First-principles data

r2SCAN ΔSCF on r2SCAN+rVV10 geometries run on bare Cu(111) surface, surface Cu atom (bonded to H and 9 Cu; 0.1 Å above the adsorbate-free surface's top heavy atom; one of 3 alike) beside the adsorbed product of the step Et* → CH2=CH2* + H* (earlier: Et is adsorbed alone), at a coverage of 1.14/nm² (remark: the product may have lower forms) finished: BE(Cu 2p3/2) relative to the Fermi edge with single-line experimental calibration = 932.70 eV, Cu 2p3/2 CLS relative to the substrate component = -0.11 eV, Cu 2p3/2 core-level shift excluding final-state screening, relative to the same line of the substrate = -0.13 eV, ΔBE_final(Cu 2p3/2) vs. substrate peak = 0.02 eV